Sr2NiCuAs2 [P-6m2]
functional: GGA-PBEsol
average volume per atom: 21.3 Å³/atom

Cd3Se2Te [P3m1], +1.5% biaxial strain in the (0001) plane
functional: rSCAN
average volume per atom: 31.5 Å³/atom